First-principles data

| Compound | Space group | System | Functional | Remark | Result |
|---|---|---|---|---|---|
| amorphous HfO2 film surface with an areal OH density of 6.7/nm² | - | reaction O-H* + BuCCH → O-(BuCCH·H)* (BuCCH = 1-hexyne), 1.19 nm² cell | r²SCAN+rVV10 | not checked against measurements; one patch of a glass that a learned potential made | adsorbed-product state energy with respect to the isolated reactants (with annealing of the surface) -2.13 eV |
| 2H-tungsten diselenide | P6_3/mmc | Pd atom occupying a W lattice site (PdW) | DD-RSH-CAM | - | r_min(Pd–Se), charge state q = +1 2.42 Å; palladium displacement from the lattice site in the +1 charge state 0.53 Å; r_min(Pd–Se), charge state q = 0 2.41 Å; palladium displacement from the lattice site in the 0 charge state 0.58 Å; r_min(Pd–Se), charge state q = -1 2.41 Å; palladium displacement from the lattice site in the -1 charge state 0.61 Å |
| gas-phase dissociation Mo(NtBu)Me⁻ → Mo(NtBu)⁻ + CH3 | - | - | ωB97M-V//ωB97X-D3(BJ) | not checked against measurements | energy change on dissociation at 0 K 3.00 eV |
| substitutional defect (CH3)_S in an unsupported 2H-MoS2 monolayer | - | - | r²SCAN+rVV10 + SOC | the same atoms are lower as another defect; such values missed their lab check | E(+/0) - E_VBM 0.89 eV; donor ionization energy (+/0) 0.84 eV; defect level ε(+1/0) with respect to the vacuum level -5.24 eV; acceptor ionization energy (0/−) 1.82 eV; E_CBM - E(0/−) -0.10 eV; defect level ε(0/-1) with respect to the vacuum level -4.30 eV |
| dried amorphous SiO2, with strained, exposed Si and 1.4 free OH per nm² | - | C atom (in C3H7Cl2Si; bonded to 2 H and 2 C) of reacted Si(nPr)Cl3 (split into C3H7Cl2Si (on O) and Cl (on Si)), coverage 0.69 per nm² | HSE06 ΔSCF on r²SCAN+rVV10 geometries | its lab check passed, but had no case like this; one small patch, and a learned potential made the glass; the surface is metastable, as it has a lower form; other products may be lower | C 1s core ionization energy (relative to the vacuum level of the surface with no adsorbate, calibrated using one experimental peak) 290.67 eV |
| amorphous Al2O3 film surface with an areal OH density of 7.2/nm² | - | trimethylaluminium adsorbed, 1.11 nm² cell, gas at 10 Pa | transition-state theory on r²SCAN+rVV10 | not checked against measurements; includes a surface proton's move; one patch of a glass that a learned potential made; the slab has a lower form | log10 of the equilibrium fractional coverage of the molecular (non-dissociated) precursor state at 250 °C, ignoring its reactions 0.0 |
| am-Ga2O3 | - | Ga atom (neighbours O at 1.90, 1.92, 1.93, 2.05 and 2.12 Å; nearest metal Ga at 2.90 Å; 3.71 Å from the defect) at an O vacancy (charge +1; the missing O was bonded to 3 Ga; nearest metals Ga at 1.7 Å, Ga at 2.0 Å, Ga at 2.3 Å, Ga at 3.3 Å and Ga at 3.3 Å) | HSE06 on r²SCAN geometries | a learned potential made the glass; this form is never the stable one in HSE06 | s-like net spin within the atom's PAW radius 0.004 electrons; l = 1 projected spin population in the atom's PAW augmentation sphere 0.002 electrons; d spin density integrated over the atom's PAW sphere 0.000 electrons |
| 2H-aluminum nitride | - | Pb atom occupying an Al lattice site (PbAl), charge -1, no free-carrier scattering, 1e20 defects/cm³, averaged over directions | HSE06 (partly with r²SCAN force constants) + T-matrix and Boltzmann transport | the same calculation in r2SCAN missed its lab check on dopants that give free carriers; the defect's scattering is probably a little low | lattice thermal conductivity κL at room temperature for a boundary mean free path of 20 nm 26.7 W m⁻¹ K⁻¹; lattice thermal conductivity κL at room temperature for a boundary mean free path of 100 nm 51.0 W m⁻¹ K⁻¹; lattice thermal conductivity κL at room temperature for a boundary mean free path of 1000 nm 70.0 W m⁻¹ K⁻¹ |
| gaseous InBr2⁺ | - | cation of: indium dibromide | ωB97M-V//ωB97X-D3(BJ) | - | spin multiplicity of the lowest electronic state 1 |
| gaseous Hf(SiCl3)Cl3 | - | - | PBE0-D3(BJ) | - | molecular dipole moment 2.26 D; energy of the highest-lying occupied molecular orbital -8.06 eV; calculated E_LUMO − E_HOMO 5.16 eV; zero-point correction 24.7 kJ/mol; absolute entropy at 298 K (standard state) 490 J/(mol K); harmonic frequency of the mode with the highest IR intensity 563 cm-1 |
| hexagonal ruthenium | P6_3/mmc | Sb on a lattice site (SbRu) | DFT-r2SCAN | - | relaxation volume in a 216-site supercell 6.3 Å^3; separation between the defect atom and its nearest Ru neighbour 2.71 Å; Bader charge on the Sb point-defect atom 0.42 e |
| Ta(CH3C(CH2)(CH3)N)(N(CH3)2)3 adsorbed on Al-terminated Al3Ta(110) | - | - | rev-vdW-DF2 | this method missed its lab check; some starts fell apart, so it may be short-lived | reaction energy to form it from solid tantalum and gaseous CH4, NH3 and H2 5.29 eV |
| tetragonal Hf0.5Zr0.5O2 (P42/nmc) whose cation sites are 6.25% Y and 3.12% Ce and whose O sites are 1.56% vacant for charge compensation | - | stress-free, one quasi-random Zr15Hf14Y2CeO63 cell | HSE06 on r²SCAN+rVV10 geometries | not checked against measurements | highest occupied state relative to that of the ferroelectric Pca2_1 phase (anion alignment) -0.09 eV; conduction-band offset relative to the polar Pca21 phase (anion-aligned) 0.32 eV |
| sublimation Cd2(S2CNEt2)4(s) → Cd2(S2CNEt2)4(g) | - | molecular crystal, space group P21/c, 2 formula units per primitive cell | r²SCAN-D4//rev-vdW-DF2 | the same calculation in rev-vdW-DF2 missed its lab check on differences between like compounds | electronic sublimation energy (no vibrational corrections) 225.0 kJ/mol; molar sublimation enthalpy Δ_subH_m(298 K) 221.5 kJ/mol; dispersion component (D4) of the static energy of sublimation 133.8 kJ/mol |
| hydroxylated monoclinic ZrO2(-111), with 4.5 bridging OH per nm² | - | S atom (in C6H5S; bonded to C, and to Zr of the surface; accepting an H bond from O) of reacted PhSH (split into C6H5S (on Zr) and H (on O)), coverage 0.75 per nm² | r²SCAN on r²SCAN+rVV10 geometries | other products may be lower | ground-state Bader charge of S -0.48 e; QTAIM charge of S in the presence of the core hole, including the hole's charge -0.28 e; gain in QTAIM electron population of the adsorbate due to the core hole (exaggerates the charge transfer) 0.27 |
| P21/c-phase HfO2 with 3.12% of the cation sites taken by Nb and 1.56% of the anion sites taken by N | - | stress-free, one quasi-random Hf31NbO63N cell | DFT-r2SCAN | not checked against measurements | calculated band gap Eg (counting any defect levels) 3.7 eV |